DFT results

Y4Zr4PbSb3 (I4mm) / vdW-DF-C09 / near-Fermi-level density of states (DOS, window half-width ≈ 0.4 eV): 0.844 states/eV per atom
La₂CoRhSi₆ (#38) / TASK / near-Fermi-level density of states (DOS, window half-width ≈ 0.4 eV): 0.307 states/eV per atom
Nb₈Cu₃Ag (#107) / GGA-PBEsol / near-Fermi-level density of states (DOS, window half-width ≈ 0.4 eV): 0.787 states/eV per atom / Voigt–Reuss–Hill shear modulus: 34.06 GPa / Hill-averaged Young's modulus: 96.06 GPa / largest normal-mode wavenumber at the simulation cell's Brillouin-zone center: 249.8 1/cm / enthalpy of mixing ΔH_mix from the P4/nmm end members Nb₂Cu and Nb₂Ag: 12.78 meV atom⁻¹ / isotropic Poisson ratio (VRH): 0.410
In₇N₃Sb₄ (#146) / DFT-LDA / near-Fermi-level density of states (DOS, window half-width ≈ 0.4 eV): 0.210 states/eV per atom
BaSr₂Au₃O₆ (#12) / HSE03 (remark: doubtful: the run may have ended in a false, metastable or unconverged electronic or spin state) / near-Fermi-level density of states (DOS, window half-width ≈ 0.4 eV): 0.855 states/eV per atom / enthalpy of mixing ΔH_mix from the R3̄m end members BaAuO₂ and SrAuO₂: -3.741 meV atom⁻¹
Cu4InAu3Sn4 (I-42m) / DFT-LDA / near-Fermi-level density of states (DOS, window half-width ≈ 0.4 eV): 0.350 states/eV per atom
Ca₃MgCu₂ (#123) / HSE / near-Fermi-level density of states (DOS, window half-width ≈ 0.4 eV): 0.613 states/eV per atom / largest normal-mode wavenumber at the simulation cell's Brillouin-zone center: 202.3 1/cm
Ta₄W₄CuRu (#65) / SOGGA11 / near-Fermi-level density of states (DOS, window half-width ≈ 0.4 eV): 0.679 states/eV per atom / enthalpy of mixing ΔH_mix from the I4/mmm end members Ta₂W₂Ru and Ta₂W₂Cu: 8.090 meV atom⁻¹
Y2SiGe3 (C2221) / r²SCAN / near-Fermi-level density of states (DOS, window half-width ≈ 0.4 eV): 0.341 states/eV per atom / largest normal-mode wavenumber at the simulation cell's Brillouin-zone center: 336.4 1/cm / enthalpy of mixing ΔH_mix from the I41/amd end members YSi₂ and YGe₂: 13.62 meV atom⁻¹
ScTaGa (#129) / optB88-vdW / near-Fermi-level density of states (DOS, window half-width ≈ 0.4 eV): 0.719 states/eV per atom
MgAlB₄ (#191), superlattice with 1/1 periodicity / HSE / near-Fermi-level density of states (DOS, window half-width ≈ 0.4 eV): 0.083 states/eV per atom
PdTeSe (#14), +1.6% [010] uniaxial strain / v2-sregTM / near-Fermi-level density of states (DOS, window half-width ≈ 0.4 eV): 0.554 states/eV per atom
ZrHf₂O (#65) / r²SCAN / near-Fermi-level density of states (DOS, window half-width ≈ 0.4 eV): 0.439 states/eV per atom / largest normal-mode wavenumber at the simulation cell's Brillouin-zone center: 514.5 1/cm
La2CoNiO6 (R-3) / r2SCAN+SOC (remark: doubtful: the run may have ended in a false, metastable or unconverged electronic or spin state) / near-Fermi-level density of states (DOS, window half-width ≈ 0.4 eV): 0.481 states/eV per atom / maximum local spin moment: 1.464 μ_B / maximum on-site orbital magnetic moment (absolute value): 0.164 μ_B / enthalpy of mixing ΔH_mix from the R3̄c end members LaNiO₃ and LaCoO₃: 9.604 meV atom⁻¹
SrHfPt2 (Cmmm) / rev-vdW-DF2 / near-Fermi-level density of states (DOS, window half-width ≈ 0.4 eV): 0.544 states/eV per atom
Ca₂Bi₃ (#12) / GGA-PBEsol / near-Fermi-level density of states (DOS, window half-width ≈ 0.4 eV): 0.420 states/eV per atom
Mn₃FeCo₂Ni₂ (#21) / GGA-PBEsol (remark: doubtful) / near-Fermi-level density of states (DOS, window half-width ≈ 0.4 eV): 1.112 states/eV per atom / spin polarization near the Fermi level: -27.91 % / Voigt–Reuss–Hill shear modulus: 124.8 GPa / Hill-averaged Young's modulus: 308.1 GPa / largest normal-mode wavenumber at the simulation cell's Brillouin-zone center: 290.3 1/cm / maximum local spin moment: 2.459 μ_B
Sc₂Mg (#63) / mBEEF / near-Fermi-level density of states (DOS, window half-width ≈ 0.4 eV): 1.176 states/eV per atom
CoSnPb (#46) / SCAN+rVV10 / near-Fermi-level density of states (DOS, window half-width ≈ 0.4 eV): 0.624 states/eV per atom
La₂NiIr (#8) / r²SCAN / near-Fermi-level density of states (DOS, window half-width ≈ 0.4 eV): 0.962 states/eV per atom / largest normal-mode wavenumber at the simulation cell's Brillouin-zone center: 257.8 1/cm / enthalpy of mixing ΔH_mix from the R3̄m end members LaIr and LaNi: -54.50 meV atom⁻¹
WTiMo₂Te₈ (#25), P = 2 GPa / rVV10 / near-Fermi-level density of states (DOS, window half-width ≈ 0.4 eV): 0.470 states/eV per atom
Ti₂CuHg (#123) / GGA-PBEsol / near-Fermi-level density of states (DOS, window half-width ≈ 0.4 eV): 1.146 states/eV per atom / largest normal-mode wavenumber at the simulation cell's Brillouin-zone center: 290.9 1/cm / enthalpy of mixing ΔH_mix from the P4/mmm end members TiHg and TiCu: 20.45 meV atom⁻¹
Sn₃TeSe₈ (#166), strained +2.25% in shear between [112̄0] and [0001] / optB88-vdW / near-Fermi-level density of states (DOS, window half-width ≈ 0.4 eV): 0.180 states/eV per atom
Nb₃Ru (#223) / GGA-PBEsol (remark: doubtful) / near-Fermi-level density of states (DOS, window half-width ≈ 0.4 eV): 0.735 states/eV per atom
La₅Au (#123) / AM05 / near-Fermi-level density of states (DOS, window half-width ≈ 0.4 eV): 1.335 states/eV per atom
VN (vanadium nitride) (#139), using the FeN cell parameters / WC / near-Fermi-level density of states (DOS, window half-width ≈ 0.4 eV): 0.767 states/eV per atom
ScZrCo₂ (#65) / HSE / near-Fermi-level density of states (DOS, window half-width ≈ 0.4 eV): 0.378 states/eV per atom / spin polarization near the Fermi level: 30.94 % / maximum local spin moment: 1.590 μ_B
MoNb₅N₆ (#187) / BLYP / near-Fermi-level density of states (DOS, window half-width ≈ 0.4 eV): 0.296 states/eV per atom
Pt₃Ge₂ (#63) / HSE / near-Fermi-level density of states (DOS, window half-width ≈ 0.4 eV): 0.301 states/eV per atom
Ba₂Zn₂GePb (#38) / GGA-PBEsol / near-Fermi-level density of states (DOS, window half-width ≈ 0.4 eV): 0.411 states/eV per atom / largest normal-mode wavenumber at the simulation cell's Brillouin-zone center: 189.6 1/cm
Rh₃Pd₃Zn₃InGa₂ (#35), P = 8 GPa / WC / near-Fermi-level density of states (DOS, window half-width ≈ 0.4 eV): 0.338 states/eV per atom
V (Im-3m) / HSE / near-Fermi-level density of states (DOS, window half-width ≈ 0.4 eV): 1.308 states/eV per atom